Simulation summary

HgZn2SeTe2 in P3m1, (11-20) surface, 6.4 Å film
functional: DFT-PBE
E_vac − E_VBM: 5.1 eV

Laves phase Mg2Cu3Si(10-10), 4.3 Å thick
functional: DFT-PBEsol
theoretical electronic band gap: 0.0 eV

TiO2(B) in C2/m, #12, (001) slab, 12.5 Å thick
functional: SevenNet-0 (machine-learned potential)
surface energy σ: 0.4 J m⁻²
observed: TiO2 (rutile, P42/mnm): mean surface energy = 2.2 J/m² (calorimetry)

Sb3GaSe4Te2 in Cm, sheet, 2 layers
functional: PBE+D3(BJ)
remark: doubtful: the gap is so narrow that the bands may be crossed or inverted
theoretical E_g^dir: 0.434 eV

monoclinic Al1 B1 P2(100) in C2/m, #12, 5.9 Å thick
functional: DFT-PBEsol
near-Fermi-level density of states (DOS, window half-width ≈ 0.2 eV): 0.250 states/eV per atom

α-HGaO2(010) in Pnma, #62, 7.4 Å thick
functional: DFT-PBEsol
conduction band minimum below the vacuum level: 4.1 eV

Co1 Fe1 Ni1, (010) film, thickness: approx. 9 Å, indexing: ordered cell, substitution: Ru for outermost Fe
functional: DFT-PBEsol
workfunction: 5.1 eV

cristobalite-type BPO4 in I-4, #82, neutral B monovacancy, supercell of 48 atoms
functional: PBE+D3
total spin moment m_s of the cell: 3 Bohr magnetons
maximum atom-resolved spin moment: 0.621 Bohr magnetons

tetragonal O2 Si1(100) in I41/amd, #141, 7.0 Å thick
functional: DFT-PBEsol
surface energy σ: 1.3 J m⁻²
observed: O2 Si1 (amorphous): mean surface energy = 0.259 J/m² (296 K, surface in air, HF solution calorimetry)

HfSi4C5 in I-4, (100) surface, 7.1 Å film
functional: MS2
remark: doubtful: it includes the strain energy of another functional's geometry
surface energy σ: 3.6 J m⁻²

ZnSiAsBi in R3m, (11-20) surface, 8.3 Å film
functional: vdW-DF-C09
remark: doubtful: it includes the strain energy of another functional's geometry
surface energy σ: 0.7 J m⁻²

rhombohedral Cd1 Mg1 S2(11-20) in R3m, #160, 4.1 Å thick
functional: DFT-PBEsol
E_vac − E_VBM: 6.4 eV

Si-I(001), 6.8-Å-thick slab passivated with hydrogen
functional: DFT-r2SCAN
E_vac − E_VBM: 5.5 eV

PdNiGeSi, (100) film, about 8 Å thick (on the ordered crystal's own axes), with Zr for the outermost Ge
functional: DFT-r2SCAN
workfunction: 3.9 eV

rhombohedral Al1 In1 O3 in R3c, #161
functional: PBE+D3
mean atomic volume: 10 Å³/atom

GaAl3O6 in R3, neutral Al vacancy (site 3 of 3), 40-atom cell, from the pure elements
functional: DFT (LDA)
formation energy E_f: 12.9 eV

rhombohedral Cl2 Fe1 in R-3m, #166, sheet, 1L nanosheet
functional: rev-vdW-DF2
theoretical electronic band gap: 0.0 eV

CoPd2Ni in Pmmm, (110) surface, 4.3 Å film
functional: DFT-r2SCAN
workfunction: 5.0 eV

B20 NiSi(001), 4.5 Å thick
functional: DFT (LDA)
remark: doubtful: it includes the strain energy of another functional's geometry
surface energy σ: 1.5 J m⁻²

orthorhombic Ba3 Ca1 N4 Zn2 in Amm2, #38
functional: DFT (LDA)
harmonic average of the effective mass of holes over crystal directions: 0.660 mₑ

monoclinic Ge1 Pd3 Pt1 Si3 Zr4 in Pm, #6
functional: PET-OMat-S (machine-learned potential)
Voigt–Reuss–Hill shear modulus: 80.95 GPa
aggregate Young's modulus Y (VRH): 207.6 GPa
maximum phonon frequency at Γ (simulation cell): 346.6 cm^-1
mixing energy relative to Zr4PtPd3Si4 and Zr4PtPd3Ge4 in the Pm structure: 3.740 meV/atom

β-Si3N4, neutral Si monovacancy, supercell of 28 atoms
functional: PBE+D3
total spin moment m_s of the cell: 3.976 Bohr magnetons
maximum atom-resolved spin moment: 0.999 Bohr magnetons

B2 CsCl
functional: B3LYP
theoretical electronic band gap: 6.9 eV
observed: band gap = 8.2 eV

cubic Ge1 Pb1 in F-43m, #216, Sb replacing Ge, 1/16 substitution
functional: DFT-PBE
near-Fermi-level density of states (DOS, window half-width ≈ 0.4 eV): 0.182 states/eV per atom

tetragonal Hf1 N2 Zr1 in P4/mmm, #123, neutral N monovacancy (next to 4 Hf and 2 Zr), -0.8% biaxial (001) strain, 32-atom supercell, elemental reference states
functional: PET-OMat-S (machine-learned potential)
formation energy E_f: 3.4 eV

RbC8 in P6/mmm, N substituting for C (site 2 of 2), 12.5% N
functional: DFT-PBE
lattice constant a: 4.932 angstrom
c lattice constant: 5.834 angstrom
average distance from the dopant site to its 3 nearest neighbors: 1.428 angstrom
change in average atomic volume: -0.891 %

trigonal Al3 As2 P1 in P3m1, #156
functional: PET-OMAD-S (machine-learned potential)
mean atomic volume: 22 Å³/atom

InGaN2 in Pmn21
functional: PET-MAD-S 1.6 (machine-learned potential)
E_form: -0.4 eV per atom

orthorhombic Al4 Co6 Ta1 Ti1 in Pmm2, #25
functional: DFT-r2SCAN
total magnetic moment per atom: 0.3 μB per atom

O3 Sn2 Zn1, neutral antisite Sn on the Zn sublattice in a sheet, supercell of 36 atoms
functional: DFT-r2SCAN
remark: doubtful: it relaxed to a cell whose proportions differ from the given one's by over 8%
E_vac − E_VBM: 5.5 eV

orthorhombic Al3 As1 N2 in Imm2, #44, neutral antisite As on the N sublattice, supercell of 30 atoms
functional: DFT-PBE
avg. 1NN radial relaxation around the defect (+ outward, − inward): 0.381 angstrom
largest displacement of a host atom: 0.449 angstrom

1T-HfS2, sheet, 5-layer slab
functional: PBE+D3(BJ)
E_vac − E_VBM: 6.2 eV